Simulation summary

- Ba$_4$Ag$_2$N (P2$_1$/m): PET-OMAD-S (machine-learned potential) (remark: without LO-TO splitting) ω$_{max}$(Γ) 361 1/cm
- CaLaCuGa (F-43m): DFT-PBEsol (remark: without LO-TO splitting) ω$_{max}$(Γ) 179 1/cm
- ScSbSe$_3$ (P2$_1$/m): PET-OMAD-S+D3(BJ) (machine-learned potential) (remark: without LO-TO splitting) ω$_{max}$(Γ) 269 1/cm
- SrAgZnSi$_2$ (I-4m2): MACE-MPA-0 (machine-learned potential) (remark: without LO-TO splitting) ω$_{max}$(Γ) 389 1/cm